DFT results

- NH2* on Ni/Si-terminated NiSi(111), supercell area of 1.16 nm²: RPBE//rev-vdW-DF2 (remark: not checked against measurements; the surface itself rearranges; at best metastable in rev-vdW-DF2) mean formation energy per adsorbate (13.8 per nm², against NH3(g) and H2(g)) 0.26 eV
- an adlayer of atomic F on Co/Si-terminated CoSi(100), 1.17 nm² cell: RPBE//rev-vdW-DF2 (remark: not checked against measurements) mean formation energy per adsorbate (0.9 per nm², against F2(g)) -3.61 eV, mean formation energy per adsorbate (2.6 per nm², against F2(g)) -3.61 eV, mean formation energy per adsorbate (5.1 per nm², against F2(g)) -3.55 eV
- N adatom layer on the (111) face of nickel, supercell area of 0.85 nm²: optB88-vdW//rev-vdW-DF2 (remark: not checked against measurements; at best metastable in rev-vdW-DF2; lies above a mixture of thinner and denser layers in rev-vdW-DF2) mean formation energy per adsorbate (16.5 per nm², against N2(g)) 1.12 eV
- NH2 overlayer on ScSi(010) (mixed Sc/Si termination, c < a < b), supercell area of 1.16 nm²: RPBE//rev-vdW-DF2 (remark: not checked against measurements; the surface itself rearranges) mean formation energy per adsorbate (8.6 per nm², against NH3(g) and H2(g)) -0.53 eV, mean formation energy per adsorbate (10.3 per nm², against NH3(g) and H2(g)) -0.37 eV
- CH(ads) layer on Mo2N(001) (β phase, Mo/N-term.), supercell area of 1.08 nm²: RPBE//rev-vdW-DF2 (remark: not checked against measurements; the surface itself rearranges) mean formation energy per adsorbate (6.5 per nm², against CH4(g) and H2(g)) 1.33 eV, mean formation energy per adsorbate (7.4 per nm², against CH4(g) and H2(g)) 1.51 eV, mean formation energy per adsorbate (11.1 per nm², against CH4(g) and H2(g)) 1.97 eV, mean formation energy per adsorbate (13.0 per nm², against CH4(g) and H2(g)) 2.14 eV
- an adlayer of atomic I on W(110), 1.14 nm² cell: r2SCAN+rVV10//rev-vdW-DF2 mean formation energy per adsorbate (6.1 per nm², against I2(g)) -2.53 eV, mean formation energy per adsorbate (7.0 per nm², against I2(g)) -2.41 eV, mean formation energy per adsorbate (7.9 per nm², against I2(g)) -2.17 eV
- an adlayer of atomic Cl on Cu(111), 0.9 nm² cell: r2SCAN+rVV10//rev-vdW-DF2 mean formation energy per adsorbate (8.9 per nm², against Cl2(g)) -2.12 eV, mean formation energy per adsorbate (10.0 per nm², against Cl2(g)) -1.94 eV, mean formation energy per adsorbate (12.2 per nm², against Cl2(g)) -1.25 eV
- an adlayer of CH3O on Ru/Si-terminated CsCl-type RuSi(110), 0.97 nm² cell: rev-vdW-DF2 (remark: not checked against measurements; the surface itself rearranges) mean formation energy per adsorbate (9.3 per nm², against CH4(g), H2O(g) and H2(g)) 0.76 eV
- adlayer of acac on Al-terminated θ-CuAl2(001), 1.46 nm² cell, acac: acetylacetonate: optB88-vdW//rev-vdW-DF2 (remark: not checked against measurements; the surface itself rearranges; a forced packing, past saturation) mean formation energy per adsorbate (4.8 per nm², against CH4(g), H2O(g) and H2(g)) 3.58 eV, mean formation energy per adsorbate (5.5 per nm², against CH4(g), H2O(g) and H2(g)) 4.43 eV
- an adlayer of SiF on Mo(111), 1.2 nm² cell: optB88-vdW//rev-vdW-DF2 mean formation energy per adsorbate (12.5 per nm², against HF(g), SiH4(g) and H2(g)) -2.28 eV
- CH3O-covered Al-terminated γ-TiAl(110), supercell area of 1.37 nm²: RPBE//rev-vdW-DF2 (remark: not checked against measurements; the surface itself rearranges) mean formation energy per adsorbate (7.3 per nm², against CH4(g), H2O(g) and H2(g)) 0.64 eV
- an adlayer of CH3O on Ru(10-11), 0.93 nm² cell: r2SCAN+rVV10//rev-vdW-DF2 (remark: the surface itself rearranges) mean formation energy per adsorbate (13.0 per nm², against CH4(g), H2O(g) and H2(g)) 1.36 eV
- CH3C* on Al/Ni-terminated NiAl(110), supercell area of 0.94 nm²: r2SCAN+rVV10//rev-vdW-DF2 (remark: not checked against measurements) mean formation energy per adsorbate (7.5 per nm², against CH4(g) and H2(g)) 2.37 eV, mean formation energy per adsorbate (8.5 per nm², against CH4(g) and H2(g)) 2.39 eV, mean formation energy per adsorbate (9.6 per nm², against CH4(g) and H2(g)) 2.71 eV
- adlayer of atomic Mo on Mo/Si-terminated tetragonal MoSi2(110), supercell area of 1.25 nm²: optB88-vdW//rev-vdW-DF2 (remark: not checked against measurements; lies above a mixture of thinner and denser layers in rev-vdW-DF2) mean formation energy per adsorbate (3.2 per nm², against Mo(s)) 1.25 eV, mean formation energy per adsorbate (5.6 per nm², against Mo(s)) 1.15 eV, mean formation energy per adsorbate (7.2 per nm², against Mo(s)) 1.03 eV, mean formation energy per adsorbate (8.8 per nm², against Mo(s)) 1.00 eV, mean formation energy per adsorbate (11.2 per nm², against Mo(s)) 0.85 eV, mean formation energy per adsorbate (12.8 per nm², against Mo(s)) 0.79 eV
- adsorbed SiF on the (111) surface of iridium, supercell area of 1.03 nm²: optB88-vdW//rev-vdW-DF2 mean formation energy per adsorbate (1.0 per nm², against HF(g), SiH4(g) and H2(g)) -3.24 eV, mean formation energy per adsorbate (3.9 per nm², against HF(g), SiH4(g) and H2(g)) -3.16 eV, mean formation energy per adsorbate (5.8 per nm², against HF(g), SiH4(g) and H2(g)) -3.08 eV, mean formation energy per adsorbate (7.8 per nm², against HF(g), SiH4(g) and H2(g)) -2.92 eV, mean formation energy per adsorbate (9.7 per nm², against HF(g), SiH4(g) and H2(g)) -2.72 eV, mean formation energy per adsorbate (10.7 per nm², against HF(g), SiH4(g) and H2(g)) -2.52 eV
- adsorbed CH3O layer on the Si-terminated (210) surface of HfSi (lattice constants b < c < a), supercell area of 1.07 nm²: rev-vdW-DF2 (remark: not checked against measurements) mean formation energy per adsorbate (0.9 per nm², against CH4(g), H2O(g) and H2(g)) -0.36 eV, mean formation energy per adsorbate (1.9 per nm², against CH4(g), H2O(g) and H2(g)) -0.38 eV, mean formation energy per adsorbate (3.7 per nm², against CH4(g), H2O(g) and H2(g)) -0.34 eV, mean formation energy per adsorbate (5.6 per nm², against CH4(g), H2O(g) and H2(g)) -0.18 eV, mean formation energy per adsorbate (7.5 per nm², against CH4(g), H2O(g) and H2(g)) -0.06 eV
- an adlayer of atomic Ru on Al-terminated RuAl(100), 1.07 nm² cell: r2SCAN+rVV10//rev-vdW-DF2 (remark: not checked against measurements; lies above a mixture of thinner and denser layers in rev-vdW-DF2; the program warned about an electronic state) mean formation energy per adsorbate (11.2 per nm², against Ru(s)) 0.96 eV, mean formation energy per adsorbate (13.0 per nm², against Ru(s)) 0.87 eV
- adlayer of MoCp on Si-terminated Mo3Si(110), supercell area of 2.03 nm²: optB88-vdW//rev-vdW-DF2 (remark: not checked against measurements; a forced packing, past saturation) mean formation energy per adsorbate (4.4 per nm², against Mo(s), CH4(g) and H2(g)) 5.25 eV, mean formation energy per adsorbate (5.9 per nm², against Mo(s), CH4(g) and H2(g)) 5.90 eV
- atomic Cl adlayer on Si-terminated TiSi(210) (b < c < a), supercell area of 0.97 nm²: optB88-vdW//rev-vdW-DF2 (remark: not checked against measurements; at best metastable in rev-vdW-DF2) mean formation energy per adsorbate (12.3 per nm², against Cl2(g)) -1.56 eV
- an adlayer of Cp on Al/Sc-terminated Al3Sc(111), 1.16 nm² cell: r2SCAN+rVV10//rev-vdW-DF2 (remark: not checked against measurements; the surface itself rearranges) mean formation energy per adsorbate (3.4 per nm², against CH4(g) and H2(g)) 5.39 eV
- F adatom layer on the (0001) face of cobalt, supercell area of 0.85 nm²: r2SCAN+rVV10//rev-vdW-DF2 (remark: not checked against measurements; at best metastable in rev-vdW-DF2; its magnetic state may differ from rev-vdW-DF2's; may be far too high, as forms that rebuild the surface were set aside) mean formation energy per adsorbate (21.2 per nm², against F2(g)) -1.90 eV
- CN* on Hf/N-terminated HfN(100), supercell area of 1.03 nm²: r2SCAN+rVV10//rev-vdW-DF2 (remark: not checked against measurements; lies above a mixture of thinner and denser layers in rev-vdW-DF2) mean formation energy per adsorbate (9.7 per nm², against CH4(g), NH3(g) and H2(g)) 2.51 eV
- CN adlayer on Si-terminated CoSi2(111), supercell area of 1.12 nm²: r2SCAN+rVV10//rev-vdW-DF2 (remark: not checked against measurements; at best metastable in rev-vdW-DF2) mean formation energy per adsorbate (9.9 per nm², against CH4(g), NH3(g) and H2(g)) 2.96 eV
- adlayer of Cp on Si/Ti-terminated C54-TiSi2(131) (axes a < b < c), supercell area of 1.11 nm²: optB88-vdW//rev-vdW-DF2 (remark: not checked against measurements) mean formation energy per adsorbate (0.9 per nm², against CH4(g) and H2(g)) 3.80 eV, mean formation energy per adsorbate (1.8 per nm², against CH4(g) and H2(g)) 3.87 eV, mean formation energy per adsorbate (2.7 per nm², against CH4(g) and H2(g)) 4.34 eV, mean formation energy per adsorbate (3.6 per nm², against CH4(g) and H2(g)) 4.66 eV